DFT results

r2SCAN+rVV10 predicts that Hf-doped 180° (110) domain wall (Hf on the Zr site) in the polar orthorhombic Pca2_1 phase of Hf0.5Zr0.5O2 (with the tetragonal pattern reversed and the polar layers in register, cations ordered in planes that alternate along c, charge 0, defect at (0, 0.5, 0.5) of the non-polar parent's cell, one defect per 74 Å² of wall) has a shortest bond length of Hf at its most favorable position at the domain wall of 2.02 angstrom, a Bader charge of Hf at its most stable site at the domain wall of 2.73 e, a shortest Hf bond length in the preferred domain of 2.03 angstrom and an AIM charge of Hf (Bader partitioning) in the domain of lowest energy of 2.73 e.
r2SCAN+rVV10 gives Nb-site Hf at the (11-20) 180° domain boundary in R3c LiNbO3 (Y wall, defect charge -1, fractional position (0, 0, 0) in the non-polar parent's rhombohedral cell, areal density one defect per 82 Å²) a shortest bond length of Hf at its most favorable position at the domain wall of 2.03 angstrom, a Bader charge of Hf at its most stable site at the domain wall of 2.73 e, a shortest Hf bond length in the preferred domain of 2.00 angstrom and an AIM charge of Hf (Bader partitioning) in the domain of lowest energy of 2.72 e.